Computed values

optB86b-vdW predicts that a bilayer of GaSe-type Ga2SSe (S-Ga-Ga-Se from the bottom) on ZrS2 midway between AbC AbbA and AbC BccB stacking (sites lettered from the bottom, anions in capitals, strained to a common lattice) (remark: not checked against measurements; sensitive to the choice of valence shells) has an energy relative to AbC AbbA stacking of 23.33 meV per unit cell and a vdW gap d_vdW (atomic plane to atomic plane) of 3.135 angstrom.